According to DD-PBE0 on HSE06 geometries, F on O's site next to interstitial F in bixbyite In2O3 in Ia-3 (charge +1, spin 1/2, about C1 symmetry, nucleus: In with 5 O at 2.10 to 2.23 Å and 1 F at 2.16 Å, 2.23 Å from the atom with the most spin) (remark: the isotropic part lacks core polarization) has an A_iso(¹¹⁵In) of -149 MHz and an anisotropic ¹¹⁵In hyperfine interaction constant b (A∥ = a + 2b) of 5.00 MHz.
At the PBEsol on HSE06 geometries level, a native O interstitial (O(i)) in indium gallium zinc oxide InGaZnO4 in P2/m (Ga and Zn ordered in rows, charge +1, spin 1/2, about Cs symmetry, nucleus: In with 6 O at 2.14 to 2.26 Å, 5.71 Å from the atom with the most spin, mean of 2 alike) (remark: the state is in doubt; the isotropic part lacks core polarization) shows an A_iso(¹¹⁵In) of -15.3 MHz and an anisotropic ¹¹⁵In hyperfine interaction constant b (A∥ = a + 2b) of 0.99 MHz.